At the DFT (PBE) level, the (111) surface of fcc Ir (Fm-3m) (8.9 Å film) shows a D(E) averaged from about 0.2 eV below to about 0.2 eV above EF of 1.069 states/eV per atom.

At the DFT (PBEsol) level, orthorhombic calcium plumbate (Pbam, #55) shows a calculated Eg (direct) of 1.767 eV.

At the DFT (PBEsol) level, trigonal TaW2MoSe8 (P3m1, #156) (remark: doubtful: it includes the strain energy of another functional's geometry) shows an E_f of -0.67 eV per atom.

At the PBE+D3(BJ) level, a freestanding sheet of Sn2GeTe6 shows a D(E) averaged from about 0.4 eV below to about 0.4 eV above EF of 0.588 states/eV per atom.

At the HSE06 hybrid DFT level, the (100) surface of SnSiO4 (I-4) (8.0 Å film) shows a calculated E_gap of 4.74 eV.

At the HSE06@PBE level, N on the O site (N_O) in tetragonal germania (1 in 16) (remark: doubtful) shows a calculated largest gap near EF of 2.732 eV. Measurements on undoped GeO2 (rutile, P42/mnm) find a band gap of 4.68 eV.

At the DFT (PBEsol) level, rhombohedral Ba3TiMoO8 (R3m, #160) (remark: doubtful) shows a conduction-band effective mass of 3.61 m_0.

At the PET-OMat-S (machine-learned potential) level, Ga2PAs (P3m1) shows a mean atomic volume of 22.3 Å^3/atom.

According to DFT-LDA, a neutral Ta self-interstitial (Ta_i) in orthorhombic TiTaC (Imma, #74) (24-atom cell) has a D(E) averaged from about 0.4 eV below to about 0.4 eV above EF of 0.568 states/eV per atom.

According to DFT (PBEsol), a (110) film of CoSi2 (about 8 Å thick, with Fe for the outermost Si) has a net spin moment of 1.02 μ_B/atom.

According to DFT (PBE), Al2AsSb (R3m) has a lowest zone-centre optic mode frequency (negative when imaginary) of 59.88 cm⁻¹.

At the HSE06@PBE level, a sheet of MoSeTe (P3m1) (4 layers) shows a calculated E_gap of 0.97 eV.